Task: estimate the HSE06 hybrid DFT result for copper at the indium position in cubic InP [F-43m] (remark: less sure for a partly filled d or f shell; this method missed its lab check).
Answer: (−2/−1) defect level above the top of the valence band 0.67 eV and (−2/−1) defect level below the bottom of the conduction band 0.74 eV

Q: What does r2SCAN+rVV10 give for a shorted metal-ferroelectric-metal structure of Pca2_1 HfO2(001) with Ti-terminated TiN(111) as top and bottom electrodes (8 cation planes thick, rock-salt TiN strained to fit the film, abrupt single-domain model, polarization counted from cubic fluorite, with 1 O removed for each outermost cation at its top interface, polarized toward the top interface, at the interface that the polarization points away from) (remark: not checked against measurements)?
A: The d(outermost film cations–first electrode plane) is 2.75 Å, the electrode rumpling (first atomic layer) is 0.17 Å, the net Bader charge on the half of the electrode adjacent to the interface is 6.27 e/nm², the mean O Bader charge (outermost O sites of the film) is -1.40 e and the z(outermost O) − z(outermost cations) in the film (z pointing outward) is 1.64 Å.

Q: What does DD-PBE0 on HSE06 geometries give for technetium at the silicon position in alpha-quartz SiO2 (charge +1, spin 1, about C2 symmetry, nucleus: O with 2 Si at 1.60 to 1.62 Å, 4.1 Å from the atom with the most spin, mean of 2 alike)?
A: The ¹⁷O A_iso is -0.68 MHz, the ¹⁷O dipolar hyperfine coupling T (A∥ = a_iso + 2T) is -0.29 MHz, the electric quadrupole interaction constant eQV_zz/h of O-17 is -5.34 MHz and the site spin magnetisation (Voronoi-cell integration) is 0.002 electrons.

Task: estimate the HSE06 ΔSCF on r2SCAN geometries result for an In atom (neighbours O at 2.11, 2.18, 2.22, 2.32 and 2.50 Å; H at 1.75 Å; nearest metal In at 3.17 Å; 1.75 Å from the defect) at interstitial H (charge -1; as H on metal; nearest metals In at 1.8 Å, In at 2.1 Å, In at 2.8 Å, Ga at 3.1 Å and In at 3.2 Å) in amorphous In-Ga-Zn oxide (In:Ga:Zn = 2:1:1) (remark: not checked against measurements; a learned potential made the glass; usually not the lowest form at this charge; without the cell's charged background, about 0.2 eV higher per unit of positive charge).
Answer: In 3d core-level shift (CLS) from the mean In binding energy in the pristine film -0.15 eV

Q: What does LAK on r2SCAN geometries give for a Ga atom (with a share of the trapped electrons; neighbours O at 1.89, 1.91 and 2.04 Å; nearest metal Zn at 2.62 Å; 1.51 Å from the defect) at an O vacancy (charge 0; the missing O was bonded to 2 Ga and 1 Zn; nearest metals Ga at 1.5 Å, Zn at 1.8 Å, In at 2.5 Å, Ga at 3.0 Å and Zn at 3.2 Å) in amorphous In-Ga-Zn oxide (In:Ga:Zn = 2:3:1) (remark: such values missed their lab check; a learned potential made the glass; the sign means little, as η is near 1)?
A: The ⁷¹Ga quadrupole coupling constant (C_Q) is -26.0 MHz and the quadrupolar asymmetry is 0.89.

Task: estimate the rev-vdW-DF2 result for the splitting of surface-bound C2H4 into 2 surface-bound CH2 fragments on aluminum-terminated NiAl(100) (remark: this method missed its lab check).
Answer: activation energy from the adsorbed reactant 1.61 eV and apparent activation barrier, referenced to the gas-phase reactant -0.19 eV

Q: What does HSE06-D3(BJ) on r2SCAN+rVV10 geometries give for a bilayer of H-WSTe (Te-W-S from the bottom) on H-WSTe (S-W-Te from the bottom) in AbA AcA stacking (site letters run upward through the stack, cations lowercase and anions uppercase) (remark: not checked against measurements; sensitive to the layer spacing, which this method didn't relax)?
A: The total energy relative to the AbA BaB configuration is 175.86 meV per unit cell.

Q: What does r2SCAN with a full core hole give for an O atom (neighbours Ga at 1.88 Å (which has 4 O), Ga at 1.98 Å (5 O), In at 2.20 Å (5 O), In at 2.61 Å (5 O); 2.25 Å from the defect) at an O vacancy (charge 0; the missing O was bonded to 3 In and 1 Ga; nearest metals In at 1.7 Å, In at 2.0 Å, In at 2.4 Å, Ga at 2.4 Å and Ga at 3.4 Å) in non-crystalline In-Ga oxide of metal composition In:Ga = 1:1 (1 eV broadening, energies calibrated against the measured ZnO peak) (remark: such values missed their lab check; a learned potential made the glass)?
A: The O K-edge onset energy (σ = 0.25 Mb) is 531.53 eV, the normalized first moment of the O K-edge XAS spectrum over 528–548 eV is 538.32 eV, the O K-edge XANES peak energy (peak 1 of 3) is 535.1 eV, the O K-edge XAS peak position (peak 2 of 3) is 538.3 eV and the energy of the 3rd of 3 peaks in the O K-edge XAS spectrum is 544.0 eV.

Task: estimate the r2SCAN on HSE06 geometries result for aluminum at the yttrium position paired with aluminum at the yttrium position in cubic Y2O3 (charge -1, spin 1/2, on the Y site with 6 O at a mean 2.28 Å and the Y site with 6 O at a mean 2.28 Å, about C1 symmetry, nucleus: Y with 6 O at 2.21 to 2.41 Å, with the most spin).
Answer: site spin magnetisation (Voronoi-cell integration) 0.194 electrons

Task: estimate the r2SCAN meta-GGA result for a Ga atom (bonded to 4 O; to 5 O without the defect; 2.23 Å from the defect) at an O vacancy (charge +2; the missing O was bonded to 1 In and 3 Ga; nearest metals Ga at 2.1 Å, Ga at 2.2 Å, Ga at 2.3 Å, In at 2.5 Å and Ga at 3.1 Å) in amorphous oxide with a metal composition of In:Ga:Zn = 1:4:1 (remark: not checked against measurements; a learned potential made the glass; includes a lasting rearrangement of the glass; without the cell's charged background, about 0.2 eV higher per unit of positive charge; with the core hole its sign may differ).
Answer: Ga 1s binding energy shift in the initial-state approximation, relative to the Ga mean in the pristine film 0.25 eV and initial-state Ga 1s core-level shift (CLS) from the same atom's binding energy in the pristine structure 0.34 eV

Task: estimate the r2SCAN+rVV10//rev-vdW-DF2 result for SiH3Cl adsorbed on a MnP-type RhSi(011) slab (axes b < a < c), Si-terminated and precovered with 15.2 F per nm² (periodic surface cell of 1.58 square nanometres) (remark: the same calculation in rev-vdW-DF2 missed its lab check on clean surfaces; the surface itself rearranges; the layer rearranges into a lower form than its reference; an adsorbed state may be short-lived; the layer has a lower arrangement that the search missed; may include a further rebuilding of the surface; the layer is metastable).
Answer: adsorption energy (negative values indicate binding) -0.30 eV

Q: What does r2SCAN+rVV10 give for a rearranged form of fluorinated α-Al2O3(1-102), with terminal F and bridging F, after replacing 2.5 O per nm² by 2 F each (in-plane supercell area: 1.22 nm2) (remark: a rebuilt layer, which a real surface needn't reach; from a provisional projection)?
A: The ⟨ICOHP⟩ before modification (intact back bonds to F and O, surface Al receiving 1 added F) is -5.42 eV and the average ICOHP of intact back bonds to F and O after modification, for surface Al bonded to 1 added F is -4.96 eV.